Computed values

- bare Cu(111), etch step HBr(g) → Br (on 3 Cu) + H (on 3 Cu) (HBr breaking its H-Br bond), 0.88 nm² cell: r2SCAN+rVV10 ZPE correction to E_ads before reaction 0.01 eV, zero-point contribution to the reaction energy, referenced to the separated reactants and taken to the product 0.02 eV
- a-SiO₂ (1.4 free OH nm⁻²), etch step (*O)3Si(OH) + H2O(g) → (*O)2Si(OH)2 + *OH (H2O breaking the Si-O back bond), Si site with initial Si-O bond lengths of 1.62, 1.64, 1.64 and 1.66 Å, cleavage of the 1.66 Å bond, 1.45 nm² surface cell: r2SCAN+rVV10 (remark: one patch of a glass that a learned potential made; one site of one small amorphous model; the surface is metastable, as it has a lower form) ΔE_ZPE of adsorption into the pre-reaction state 0.15 eV
- Ir(111) clean surface, reaction MoF6 → MoF5* + F* (dissociative adsorption), 1.02 nm² surface cell: r2SCAN+rVV10 ZPE(adsorbed state before reaction) − ZPE(separated reactants) -0.02 eV
- clean GaN(000-1)-2×2 with Ga adatoms, reaction GeH4(g) → GeH3* + H* (dissociative adsorption; GeH3 goes to the Ga adatom and H to the N rest atom) at an adatom and the nearest rest atom (bare Ga and bare N), 1.05 nm² cell: r2SCAN+rVV10 ZPE(adsorbed state before reaction) − ZPE(separated reactants) 0.02 eV, ΔE_ZPE of the product state, referenced to the separated reactants 0.14 eV
- otherwise H-terminated 4H-SiC(000-1) with bilayer steps, reaction NH3(g) → NH2* + H* (dissociative adsorption; NH2 goes to the Si atom and H to the C atom) at an atom of a step's edge and the lower terrace's nearest (bare Si and bare C), 2.62 nm² surface cell: r2SCAN+rVV10 ZPE(adsorbed state before reaction) − ZPE(separated reactants) 0.02 eV, ΔE_ZPE of the product state, referenced to the separated reactants 0.10 eV
- Si(100)-(2×1) with OH-Si-Si-H dimers, all oriented the same way along the row, reaction O-H* + SiH2(NEt2)2 → O-SiH2(NEt2)* + HNEt2 (first ligand exchange), 1.18 nm² surface cell: r2SCAN+rVV10 ZPE(adsorbed state before reaction) − ZPE(separated reactants) 0.02 eV, zero-point energy correction to the reaction energy from the separated reactants to the separated products 0.03 eV
- Cl-covered monoclinic HfO₂(-111), 9.2 Cl atoms/nm², ligand transfer Cl* + Sn(acac)2 → acac* + SnCl(acac), which hands acac to a top Hf atom (originally bonded to 4 O and 3 Cl), 1.31 nm² surface cell: r2SCAN+rVV10 (remark: includes the strain of a crowded layer) ZPE correction to E_ads before reaction -0.01 eV
- bare (010) surface of β-Ga₂O₃, ligand transfer O* + PCl3 → O-PCl2* + Cl*, which hands Cl to a top Ga atom (originally bonded to 3 O), 1.37 nm² surface cell: r2SCAN+rVV10 (remark: the surface is metastable, as it has a lower form) ZPE correction to E_ads before reaction 0.04 eV, zero-point contribution to the reaction energy, referenced to the separated reactants and taken to the product 0.04 eV
- clean Ge(111)-2×2 with adatoms, reaction BH3(g) → BH2* + H* (dissociative adsorption; BH2 goes to the Ge rest atom and H to the Ge adatom) at an adatom and the nearest rest atom (bare Ge and bare Ge), 1.66 nm² cell: r2SCAN+rVV10 ZPE(adsorbed state before reaction) − ZPE(separated reactants) 0.07 eV
- clean GaAs(001)-β2(2×4), reaction Ga(C2H5)3(g) → Ga(C2H5)2* + C2H5* (dissociative adsorption; Ga(C2H5)2 goes to the As atom and C2H5 to the Ga atom) at a threefold atom at the trench's edge and the dimer atom that it bears (bare Ga and bare As), 2.55 nm² surface cell: r2SCAN+rVV10 ZPE(adsorbed state before reaction) − ZPE(separated reactants) 0.04 eV, ΔE_ZPE of the product state, referenced to the separated reactants 0.02 eV
- a-Al₂O₃ surface, OH coverage 7.2 nm⁻², reaction O-H* + SiMe3(NMe2) → O-SiMe3* + HNMe2 (first ligand exchange), 1.11 nm² surface cell: r2SCAN+rVV10 (remark: one patch of a glass that a learned potential made) ZPE(adsorbed state before reaction) − ZPE(separated reactants) 0.00 eV, zero-point energy correction to the reaction energy from the separated reactants to the separated products 0.04 eV
- AlN(10-10) with OH on every surface Al and H on every surface N, one per atom, reaction O-H* + Hf(NMe2)4 → O-Hf(NMe2)3* + HNMe2 (first ligand exchange), 0.93 nm² surface cell: r2SCAN+rVV10 ZPE(adsorbed state before reaction) − ZPE(separated reactants) 0.01 eV, zero-point energy correction to the reaction energy from the separated reactants to the separated products 0.03 eV
- α-AlF3(01-12) at its sixfold site, ligand transfer F* + Al(CH3)3 → CH3* + AlF(CH3)2, which hands CH3 to a top Al atom (originally bonded to 6 F), 1.92 nm² cell: r2SCAN+rVV10 ZPE correction to E_ads before reaction 0.14 eV, zero-point energy correction to the reaction energy, from separated reactants to separated products 0.01 eV
- β-Si₃N₄(10-10) with a mixed termination of 4.5 NH₂ nm⁻² and 4.5 NH nm⁻², etch step (*N)3Si(NH2) + H2O(g) → (*N)2Si(NH2)(OH) + *NH (H2O breaking the Si-N back bond), 1.32 nm² surface cell: r2SCAN+rVV10 ΔE_ZPE of adsorption into the pre-reaction state 0.09 eV
- amorphous InGaZnO4 with 6.9 OH per nm², reaction O-H* + AlMe2(OiPr) → O-AlMe(OiPr)* + CH4 (first ligand exchange), 1.16 nm² cell: r2SCAN+rVV10 (remark: includes a rearrangement of the surface; one patch of a glass that a learned potential made) change in zero-point energy upon adsorption, before any reaction 0.04 eV
- bare hexagonal La2O3(0001), reaction SiMe3(NMe2) → SiMe3* + NMe2* (dissociative adsorption), 1.20 nm² cell: r2SCAN+rVV10 ZPE(adsorbed state before reaction) − ZPE(separated reactants) -0.01 eV, ΔE_ZPE of the product state, referenced to the separated reactants 0.00 eV